Computed values

Crystal & Space group & Case & Theory & Result \\
\hline
HfZrSe4 (hafnium zirconium selenide) & - & two-dimensional crystal, -2.4% in-plane uniaxial strain perpendicular to the shortest lattice vector & PBEsol & electron affinity 5.20 eV \\
cubic Na3PSe4 & - & - & PBEsol & lowest optical phonon at the zone centre (negative if imaginary) 61.32 cm⁻¹ \\
Mg2GaAl3O8 (magnesium gallium aluminum oxide) & C2/m, No. 12 & (100) biaxial strain, ε = -2.4% & HSE06@PBE & calculated band gap 5.76 eV \\
W2Mo2S7Se & Pm & - & PBE+D3(BJ) & hole mass (harmonic mean over directions) 0.710 m_e \\